Simulation summary

At the r²SCAN level, the Hf-Zr compound HfZr2 in #63 shows a modulus of rigidity (G) of 47.8 GPa, a tensile modulus of 124 GPa, a Poisson ratio of 0.29, a ρ of 8.64 g/cm³, a bulk modulus (K) of 100 GPa and an elastic anisotropy index Aᵁ of 0.08.
According to r²SCAN, the Ni-Cu-Al compound Ni2CuAl in #139 has a ρ × λ (worst axis) of 14.2 ×10⁻¹⁶ Ω m².
At the r²SCAN level, the La-Zn compound LaZn2 in #227 shows a Drude plasma frequency of 4.45 eV, a root-mean-square Fermi velocity of 6.19 ×10⁵ m/s and a ρλ of 15.8 ×10⁻¹⁶ Ω m².
According to HSE, Li2US3 in C2/m has a calculated smallest direct band-gap energy E_g,dir of 2.29 eV.